compound; system; method; spin moment inside the atomic spheres of the carbon at 4.13 fs [μB]; spin moment inside the atomic spheres of the carbon at 8.68 fs [μB]; spin moment inside the atomic spheres of the carbon at 13.15 fs [μB]; spin moment inside the atomic spheres of the carbon at 19.85 fs [μB]; spin moment inside the atomic spheres of the carbon at 27.96 fs [μB]; spin moment inside the atomic spheres of the carbon at 39.42 fs [μB]
bare 4H-SiC(11-20); recoil ejection of C from the surface, kick along the outward normal to the C atom, which has 3 C-Si bonds to the surface and is outermost, 1.07 nm² cell at 0 K, one trajectory after a recoil of 10.97 eV; r2SCAN molecular dynamics; 0.00; 0.00; 0.00; 0.80; 0.88; 0.95